DFT results

Calculations on Ti2WCu4Al in P21/m with r2SCAN yield an a-axis lattice constant of 5.875 Å, a unit cell dimension b of 3.311 Å, a unit-cell edge length c of 11.37 Å, a calculated density of 8.416 g/cm^3, a nearest-neighbor distance averaged over all atoms of 2.559 Å and a β (conventional cell) of 90.05 °.

Calculations on Pd substituting for Si in Ni3Si in Pm-3m (1 in 8) with r2SCAN yield a density of states N(E) averaged over approximately E_F ± 0.4 eV of 0.755 states/eV per atom, an electron spin polarization in an energy window around E_F of -28.28 % and a maximum atom-resolved spin moment of 0.190 μ_B.